Computed values

When a neutral La self-interstitial in lanthanum lutetium yttrium oxide La2LuYO6 [Pm] (30-atom cell, μi = μi(pure element)) is calculated with rev-vdW-DF2 (remark: doubtful: it includes the strain energy of another functional's geometry), the formation energy is 6.54 eV.

We ran DFT (PBE) on neutral antisite Si on the Ge sublattice (next to 3 C and 1 Si) in Ge2SiC [P3m1] (36-atom cell, μi = μi(pure element)) and found that its formation energy is -0.36 eV.

When a neutral vacancy on the Ge sublattice (site 2 of 2) in Sn3CGe2 [P3m1] (24-atom cell, μi = μi(pure element)) is calculated with SCAN (remark: doubtful: it includes the strain energy of another functional's geometry), the formation energy is 0.78 eV.

We ran DFT (r2SCAN) on a neutral Ge-on-C antisite in Ge2Si5C [I-4] (32-atom cell, from the pure elements) and found that its formation energy is 0.72 eV.

We ran DFT (PBE) on a neutral N interstitial in L12 Ag3Au [Pm-3m] (Au-rich limit, 32-atom supercell) (remark: doubtful) and found that its formation energy is 3.68 eV.

We ran MACE-MPA-0 (machine-learned potential) on a neutral H interstitial in magnesium zinc aluminum oxide MgZnAl4O8 [F-43m] (28-atom cell, μi = μi(pure element)) and found that its formation energy is 2.77 eV.

When a neutral Hf-on-Ti antisite in HfTiS4 [Pc] (24-atom cell, from the pure elements) is calculated with DFT (r2SCAN) (remark: doubtful: it includes the strain energy of another functional's geometry), the formation energy is -1.19 eV.

We ran MACE-MPA-0 (machine-learned potential) on neutral antisite Al on the Hf sublattice in Ba-Hf-Al compound BaHfAl4 [R3m] (referenced to the elemental phases, 24 atoms per supercell, biaxial ε∥ = +1% in (111)) and found that its formation energy is 0.55 eV.